Computed values

carborundum (F-43m), Ni on Si's site at the Si core of the 90° Shockley partial, Burgers vector 1/6⟨112⟩, line along ⟨110⟩, glide plane (111), core structure: glide set, with the double-period reconstruction, one defect per 12.3 Å of line; DFT (r2SCAN); d_NN(Ni) at the dislocation core, q = 0 1.86 angstrom; q_Löwdin(Ni) at the dislocation core, defect charge q = 0 0.82 e; distance r from the core center, most stable site, charge state 0 0.7 angstrom; Voronoi excess volume, before segregation, of its most favourable core site at charge 0 11.7 %